First-principles data

Compound	Symmetry	System	Method	Remark	m_e* [m_0]
Ca2PN3	Cmce	-	r2SCAN meta-GGA	-	0.59
C9H7N3OTe	P-1	-	PBEsol+D3	-	3.42
HgBe4Te5	I-4m2	-	HSE06 hybrid DFT	-	0.67
Ba5N2SeS	Cm	on the lattice of Sr5N2SeS	GLLB-SC	-	0.55
ordered GaTe0.5S0.5	R3m	-	sX-LDA	-	0.19
tetragonal CHN	I4mm	at 1 GPa	rVV10	doubtful: two programs disagree under rVV10	0.99
Pb6Se5Te	P-3m1	-	DFT (PBEsol)	doubtful: the gap is so narrow that the bands may be inverted	0.11
M-type lutetium tantalate	C2/c	+2% biaxial strain in the (100) plane	DFT (PBEsol)	doubtful	1.49
ordered Sn0.75Ge0.25O2	C222	-	mBJ	-	0.31
C4H9NO4Se	Pc	-	r2SCAN+D3(BJ)	-	2.67
ordered YCuSe0.75S0.25Te	Pm	-	HSE06 hybrid DFT	doubtful	0.62
ZrO2	Pca21	+3% shear strain between [010] and [100]	mBEEF	doubtful	1.94
BiBaSe2F	P4/nmm	+1.5% uniaxial strain along [110], other dimensions held	AM05	-	0.15
Si2HCl5	P21/c	+3.6% uniaxial strain along [001], other dimensions held	DFT-LDA	-	2.40
C2H6Mg	P21/c	-	rVV10	-	0.50
C20Br14N4	P-1	at 3 GPa	WC	-	1.59